First-principles data

formula & system & functional & calculated smallest direct gap [eV] \\
\hline
WTe2 & sheet, -0.75% biaxial strain in its plane & PBE+SOC & 0.812 \\